Calculated properties

When Ba6RuOsN6O (space group R3) is calculated with PBEsol+DMFT, the largest screened d-shell local moment in the paramagnetic phase is 0.754 Bohr magnetons and the max. d-shell μ_inst is 1.668 Bohr magnetons.

We ran PBEsol+DMFT on anti-CdI2-type Ti2O and found that its largest screened d-shell local moment in the paramagnetic phase is 0.058 Bohr magnetons and its max. d-shell μ_inst is 1.575 Bohr magnetons.

When CoPt3Ni2 (space group C2/m) is calculated with PBEsol+DMFT, the largest screened d-shell local moment in the paramagnetic phase is 1.290 Bohr magnetons, the max. d-shell μ_inst is 1.803 Bohr magnetons and the quasiparticle mass renormalisation is 2.211.

When gallium on the silicon site in CsCl-type CoSi (space group Pm-3m) (1 of 16 replaced) is calculated with PBEsol+DMFT, the largest screened d-shell local moment in the paramagnetic phase is 0.266 Bohr magnetons and the max. d-shell μ_inst is 1.321 Bohr magnetons.